Simulation summary

r2SCAN+rVV10 gives the (0001) surface plane of NiCu₂ (P-3m1) (6.1-Å-thick slab) an E_surf of 2.0 J m⁻².

r2SCAN meta-GGA predicts that neutral copper on the palladium site (next to 6 Cu, 3 In and 3 Pd) in Pd₄Cu₃In₂ (C2/m) (36-atom cell, μi = μi(pure element)) has a formation energy of 0.7 eV.

r2SCAN meta-GGA predicts that a neutral cobalt monovacancy (site 2 of 5) in Fe₅Co₅PtNi (Imm2) (24-atom simulation cell) has a largest displacement of a host atom of 0.117 Å.

r2SCAN meta-GGA predicts that the (10-10) surface plane of K₂AgVCl₆ (P-3m1) (5.9-Å-thick slab) has a VBM depth below vacuum of 5.3 eV.

DFT-LDA predicts that neutral gallium on the aluminum site (site 2 of 2) in InGa₂Al₅N₈ (P-4m2) (32-atom simulation cell) has a calculated widest DOS gap near the Fermi level EF of 2.528 eV and a calculated energy gap between occupied and unoccupied states of 2.528 eV.

HSE06 hybrid DFT gives the (11-20) surface of CsRbHCl (R3m) (9.1 Å film) a calculated minimum direct band gap of 3.558 eV.

PET-MAD-S 1.6 (machine-learned potential) predicts that the (110) surface plane of SrAgBi (F-43m) (12.5-Å-thick slab) has an E_surf of 0.6 J m⁻².

PET-OMat-S (machine-learned potential) predicts that a neutral Sb vacancy (site 2 of 4) in InGa5Sb6 (R3) (24-atom cell, from the pure elements) has a formation energy of 2.6 eV.

DFT (PBEsol) predicts that the (100) surface plane of MnCo (Pmma) (11.6-Å-thick slab) has an E_surf of 3.3 J m⁻².

r2SCAN+SOC gives Ti5In2Bi (I4/mmm) a mean density of states in a window of roughly ±0.4 eV centred on EF of 0.878 states/eV per atom.

r2SCAN meta-GGA predicts that the (100) surface plane of BaCaZnP₂ (Cmc2₁) (8.3-Å-thick slab) has an E_surf of 0.9 J m⁻².

HSE06 hybrid DFT predicts that neutral nickel on the cobalt site in CoNi₂Cu₅ (Pm) (32-atom simulation cell) has a mean density of states in a window of roughly ±0.4 eV centred on EF of 0.250 states/eV per atom, a spin polarization P close to the Fermi level of -14.78 %, a net μ_spin per cell of 13.32 μ_B and a highest spin moment of any atom of 2.215 μ_B.

rev-vdW-DF2 gives BaAuP (P6₃/mmc) a mean density of states in a window of roughly ±0.4 eV centred on EF of 0.172 states/eV per atom.

HSE06 hybrid DFT predicts that substitutional antimony on the bismuth site (site 3 of 3) in Bi₃InS₆ (Cm) (1 out of 9) has a calculated widest DOS gap near the Fermi level EF of 1.409 eV and a calculated energy gap between occupied and unoccupied states of 1.409 eV.

MACE-MPA-0 (machine-learned potential) predicts that Mg₂In₆Ga (Immm) has a ΘD (elastic) of 129.9 K.

HSE06 hybrid DFT gives neutral interstitial hydrogen in CaCr₂Se₄ (P2/m) (28-atom simulation cell) a calculated widest DOS gap near the Fermi level EF of 0.566 eV, a calculated energy gap between occupied and unoccupied states of 0.203 eV, a net μ_spin per cell of 25 μ_B and a highest spin moment of any atom of 3.554 μ_B.